Simulation summary

- amorphous InGaZnO4 of low density (5.53 g/cm³), 96 O atoms, defect-free, quenched sample 7: DFT-r2SCAN (remark: such values missed their lab check; a learned potential made the glass) site-averaged absolute value of C_Q for ¹⁷O (all O sites) 3.81 MHz, mean absolute value of C_Q (e²qQ/h) for ¹⁷O at the 53 sites bound to 3 metal centres 4.81 MHz, mean absolute value of C_Q (e²qQ/h) for ¹⁷O at the 42 sites bound to 4 metal centres 2.53 MHz
- In-Ga-Zn oxide (amorphous, 5:1:6 metal atomic ratio), 90 O atoms, undefected host, quenched structure no. 2: LAK on r2SCAN geometries (remark: such values missed their lab check; a learned potential made the glass) site-averaged absolute value of C_Q for ¹⁷O (all O sites) 2.49 MHz, mean absolute value of C_Q (e²qQ/h) for ¹⁷O at the 21 sites bound to 3 metal centres 3.44 MHz, mean absolute value of C_Q (e²qQ/h) for ¹⁷O at the 69 sites bound to 4 metal centres 2.20 MHz